First-principles data

* orthorhombic Ti₆Si₈SbSe (Imm2, #44), (0 0 1)-oriented surface: DFT (r2SCAN) surface energy γ 0.33 J m-2
* monoclinic Ba₂₄SbN₇F₂₄ (Cm, #8), (1 1 0)-oriented surface: DFT (r2SCAN) surface energy γ 0.28 J m-2
* monoclinic Ti₅O (C2/c, #15), (3 1 0)-oriented surface: DFT (r2SCAN) surface energy γ 2.27 J m-2
* monoclinic In₂MgSiP₄ (Pc, #7), (1 1 0)-oriented surface: r2SCAN+rVV10 surface energy γ 0.81 J m-2
* Zr36SiO36 (Cm), (100) surface: DFT (PBEsol) surface energy γ 1.66 J m-2
* orthorhombic In₆AsP₅ (C222, #21), (0 3 1)-oriented surface: r2SCAN+rVV10 surface energy γ 0.82 J m-2
* monoclinic AgSbSiO₅ (C2/c, #15), (1 1 1̄)-oriented surface: DFT (r2SCAN) surface energy γ 1.15 J m-2
* Sr5CuO3(O2)3 (P2/c), (100) surface: r2SCAN+U+rVV10 surface energy γ 0.61 J m-2
* tetragonal RuNiW₂ (I4/mmm, #139), (0 0 1)-oriented surface, spin-restricted: DFT (r2SCAN) surface energy γ 3.30 J m-2
* tetragonal FeTa₄SiB₂ (I4/mcm, #140), (1 0 3)-oriented surface: DFT (r2SCAN) surface energy γ 3.29 J m-2
* rhombohedral Ga₂Ir₅Ca₂ (R3̄m, #166), (011̄5)-oriented surface: DFT (r2SCAN) surface energy γ 1.72 J m-2
* hexagonal Mn₂GeC (P6₃/mmc, #194), (101̄1)-oriented surface: DFT (r2SCAN) surface energy γ 1.43 J m-2
* rhombohedral Zr₅Hf₂B₄N₄ (R3̄m, #166), (011̄8)-oriented surface: DFT (r2SCAN) surface energy γ 2.41 J m-2
* Fe2Co3Si (P-3m1), (11-20) surface: DFT (r2SCAN) surface energy γ 2.47 J m-2
* D019 WIr3 (P63/mmc), (10-10) surface: DFT (r2SCAN) surface energy γ 3.07 J m-2
* orthorhombic GaTcThH₂ (Cmcm, #63), (0 0 1)-oriented surface: DFT (r2SCAN) surface energy γ 1.40 J m-2
* monoclinic lead pyroarsenate (Pb₂As₂O₇) (C2, #5), (0 2 1)-oriented surface: DFT (r2SCAN) surface energy γ 0.37 J m-2
* AgGa15As15I (P3m1), (0001) surface: DFT (r2SCAN) surface energy γ 0.55 J m-2
* orthorhombic Ni₂RaP₄ (Immm, #71), (1 1 2)-oriented surface, spin-restricted: DFT (r2SCAN) surface energy γ 0.82 J m-2
* monoclinic WNb₆Ta₉Cu₁₆O₄₈ (C2, #5), (1 1 0)-oriented surface: DFT (r2SCAN) (remark: perhaps lowered by a distortion) surface energy γ 0.66 J m-2
* monoclinic MnCuS₂ (Cm, #8), (1 0 1̄)-oriented surface: DFT (r2SCAN) surface energy γ 0.58 J m-2
* tetragonal LuB₂C₂ (P4/mbm, #127), (0 0 1)-oriented surface: DFT (r2SCAN) surface energy γ 1.73 J m-2
* triclinic Zn₁₂As₇Te₂ (P1, #1), (0 0 1)-oriented surface: DFT (r2SCAN) surface energy γ 0.45 J m-2
* cubic Lu₄Ge₃ (I4̄3d, #220), (2 1 1)-oriented surface: DFT (r2SCAN) surface energy γ 1.45 J m-2